Sn$_{2}$Pb$_{3}$SSe$_{4}$ in R3m, No. 160 by PBEsol -> energy of formation -0.50 eV/atom
Pt2Si in Fm-3m by optB86b-vdW -> density of states within about 0.2 eV of the Fermi level 0.594 states/eV per atom, mean Fermi velocity 5.023 10⁵ m/s
C6H12N2PdS4 in P-1 by r²SCAN+rVV10 -> hole mass (harmonic mean over directions) 2.770 m_e
KTaO$_{3}$ (KTO) in Pm-3m, No. 221 by mBJ+SOC -> mean electron mass 0.51 m_e; vs experimental value: electron mass 0.8 m_e (perovskite, density-of-states, Seebeck coefficient)
InCoFe in I4mm, No. 107 by r²SCAN -> elastic constant C12 110.5 GPa, elastic constant C13 97.12 GPa, elastic constant C33 160.6 GPa, elastic constant C44 81.49 GPa, largest spin moment on one atom 2.969 μB, orbital moment of the most magnetic element 0.067 μB
SnGe in C2/m, -3.6% biaxial strain in the (010) plane by GFN1-xTB (tight binding) -> energy relative to the unstrained cell 60.36 meV/atom, mean in-plane stress, positive in tension -14.89 GPa
BeCaSe$_{2}$ in I-42d, No. 122 by HSE06 -> theoretical smallest direct gap 3.272 eV
Al$_{2}$InBP$_{4}$ in Imm2, No. 44 by PBEsol -> density of states within about 0.2 eV of the Fermi level 0.482 states/eV per atom
V$_{3}$BaO$_{8}$ in P2$_{1}$/m, No. 11 by r²SCAN -> largest spin moment on one atom 0.908 μB
Pt5Rh2Al7 in Cmmm by PET-OMat-S (machine-learned potential) -> energy of formation -0.98 eV/atom
Ga$_{2}$SrBaH$_{10}$ in Imm2, No. 44 by PBEsol -> energy of formation -0.22 eV/atom
PbHfMg$_{2}$ in P4/mmm, No. 123 by WC -> density of states within about 0.2 eV of the Fermi level 0.463 states/eV per atom, mean Fermi velocity 5.936 10⁵ m/s
A-type plutonium sesquioxide by TM (remark: doubtful) -> density of states within about 0.2 eV of the Fermi level 1.361 states/eV per atom, spin polarisation near the Fermi level 100 %
NiCaO in P4$_{2}$/mmc, No. 131 by r²SCAN -> elastic constant C44 38.23 GPa, Poisson's ratio (Hill average) 0.284, longitudinal speed of sound in a polycrystal 6.320 km/s, transverse speed of sound in a polycrystal 3.471 km/s, elastic Debye temperature 473.6 K
Ge2N2O in Cmc21, +1.5% uniaxial strain along [100] by mBJ -> theoretical band gap 4.64 eV
ReW$_{8}$ in I4/mmm, No. 139 by PBEsol -> density of states within about 0.2 eV of the Fermi level 0.604 states/eV per atom, shear modulus (Hill average) 159.6 GPa, Young's modulus (Hill average) 412.5 GPa, elastic constant C11 546.5 GPa, elastic constant C12 224.0 GPa, elastic constant C13 224.4 GPa